La2RhBi4 [P-4m2, tetragonal] by r2SCAN+rVV10 → average Bader volume per La atom 23.7 Å3, average Bader volume per Rh atom 22.1 Å3, average Bader volume per Bi atom 35.3 Å3
LaPdPtAl [P-6m2, hexagonal] by r²SCAN → average Bader volume per La atom 21.8 Å3, average Bader volume per Pd atom 23.4 Å3, average Bader volume per Pt atom 28.4 Å3, average Bader volume per Al atom 9.4 Å3
CaY2Sc [P4/mmm, tetragonal] by r²SCAN → average Bader volume per Ca atom 21.2 Å3, average Bader volume per Y atom 38.9 Å3, average Bader volume per Sc atom 35.7 Å3
molybdenum triboride [R-3m, rhombohedral] by r²SCAN → average Bader volume per Mo atom 11.5 Å3, average Bader volume per B atom 8.3 Å3
LaCo4Ga6 [P-6m2, hexagonal] by r²SCAN → average Bader volume per La atom 21.4 Å3, average Bader volume per Co atom 14.0 Å3, average Bader volume per Ga atom 15.1 Å3
Ba2CuAu4Ga3 [P-4m2, tetragonal] by r²SCAN → average Bader volume per Ba atom 25.4 Å3, average Bader volume per Cu atom 16.0 Å3, average Bader volume per Au atom 26.7 Å3, average Bader volume per Ga atom 17.1 Å3
Ti4FeRu3 [Pmmm] by r²SCAN → average Bader volume per Ti atom 9.3 Å3, average Bader volume per Fe atom 16.1 Å3, average Bader volume per Ru atom 19.8 Å3
NiRh2Zn [P4/mmm, tetragonal] by r²SCAN → average Bader volume per Ni atom 10.4 Å3, average Bader volume per Rh atom 15.4 Å3, average Bader volume per Zn atom 10.0 Å3
SrNi5P2 [Immm, orthorhombic] by r²SCAN → average Bader volume per Sr atom 16.3 Å3, average Bader volume per Ni atom 12.6 Å3, average Bader volume per P atom 14.7 Å3
Ir2Ge5 [C2/c, monoclinic] by r²SCAN → average Bader volume per Ir atom 20.3 Å3, average Bader volume per Ge atom 15.5 Å3
NaBa3Pu2O9 [P1, triclinic] by r2SCAN+U → average Bader volume per Na atom 7.7 Å3, average Bader volume per Ba atom 24.2 Å3, average Bader volume per Pu atom 14.0 Å3, average Bader volume per O atom 14.9 Å3
La4IrSn3 [Pmm2, orthorhombic] by r²SCAN → average Bader volume per La atom 25.6 Å3, average Bader volume per Ir atom 31.5 Å3, average Bader volume per Sn atom 36.0 Å3
Sr3Pd4Zn2 [C2/m, monoclinic] by r²SCAN → average Bader volume per Sr atom 19.2 Å3, average Bader volume per Pd atom 27.6 Å3, average Bader volume per Zn atom 18.6 Å3
Zr5Fe2Au [I4/mcm, tetragonal] by r²SCAN → average Bader volume per Zr atom 16.7 Å3, average Bader volume per Fe atom 21.0 Å3, average Bader volume per Au atom 28.9 Å3
CsMnICl2 [R-3m] by r2SCAN+U+rVV10 → average Bader volume per Cs atom 41.1 Å3, average Bader volume per Mn atom 11.6 Å3, average Bader volume per I atom 44.7 Å3, average Bader volume per Cl atom 34.4 Å3
CoGaRhO4 [P4122, tetragonal] by r2SCAN+U → average Bader volume per Co atom 11.5 Å3, average Bader volume per Ga atom 6.9 Å3, average Bader volume per Rh atom 11.7 Å3, average Bader volume per O atom 11.3 Å3
ZnGa8Al2 [C2/m, monoclinic] by r²SCAN → average Bader volume per Zn atom 15.5 Å3, average Bader volume per Ga atom 19.1 Å3, average Bader volume per Al atom 13.2 Å3
Y5Cu [C2/m, monoclinic] by r²SCAN → average Bader volume per Y atom 28.0 Å3, average Bader volume per Cu atom 31.6 Å3
In2Ga9Al [P4/mmm, tetragonal] by r²SCAN → average Bader volume per In atom 24.1 Å3, average Bader volume per Ga atom 19.2 Å3, average Bader volume per Al atom 12.8 Å3
Sr2SiS8O28 [P21/c] by r²SCAN → average Bader volume per Sr atom 16.7 Å3, average Bader volume per Si atom 2.5 Å3, average Bader volume per S atom 3.7 Å3, average Bader volume per O atom 16.0 Å3
Sr3Si5 [P-62m, hexagonal] by r²SCAN → average Bader volume per Sr atom 20.2 Å3, average Bader volume per Si atom 28.6 Å3
CaCo2PtSi2 [Imma, orthorhombic] by r²SCAN → average Bader volume per Ca atom 12.5 Å3, average Bader volume per Co atom 13.8 Å3, average Bader volume per Pt atom 22.5 Å3, average Bader volume per Si atom 11.9 Å3
manganese pyroarsenate [C2/m, monoclinic] by r2SCAN+U → average Bader volume per Mn atom 10.7 Å3, average Bader volume per As atom 7.3 Å3, average Bader volume per O atom 14.8 Å3
Zr2Fe3Co [P63/mmc, hexagonal] by r²SCAN → average Bader volume per Zr atom 14.5 Å3, average Bader volume per Fe atom 14.9 Å3, average Bader volume per Co atom 15.3 Å3
BiIn2RuO8 [Cmmm, orthorhombic] by r²SCAN → average Bader volume per Bi atom 13.7 Å3, average Bader volume per In atom 11.5 Å3, average Bader volume per Ru atom 10.0 Å3, average Bader volume per O atom 13.1 Å3
scandium disilicide [Cmcm, orthorhombic] by r²SCAN → average Bader volume per Sc atom 10.6 Å3, average Bader volume per Si atom 19.9 Å3
Rb2AuCl [Cmcm] by r2SCAN+rVV10 → average Bader volume per Rb atom 29.3 Å3, average Bader volume per Au atom 40.6 Å3, average Bader volume per Cl atom 40.5 Å3
MgS [Pmmn] by r²SCAN → average Bader volume per Mg atom 6.4 Å3, average Bader volume per S atom 41.9 Å3
Mg2In8Bi [P4/mmm] by r²SCAN → average Bader volume per Mg atom 8.5 Å3, average Bader volume per In atom 29.5 Å3, average Bader volume per Bi atom 37.5 Å3
CrCo2Rh9 [P4/mmm] by r²SCAN → average Bader volume per Cr atom 9.6 Å3, average Bader volume per Co atom 10.1 Å3, average Bader volume per Rh atom 14.5 Å3
NaAgCa2Br6 [R3, rhombohedral] by r2SCAN+rVV10 → average Bader volume per Na atom 9.4 Å3, average Bader volume per Ag atom 20.7 Å3, average Bader volume per Ca atom 13.8 Å3, average Bader volume per Br atom 39.5 Å3
cubic double perovskite strontium aluminum tantalate by r²SCAN → average Bader volume per Sr atom 15.3 Å3, average Bader volume per Al atom 3.2 Å3, average Bader volume per Ta atom 8.7 Å3, average Bader volume per O atom 12.6 Å3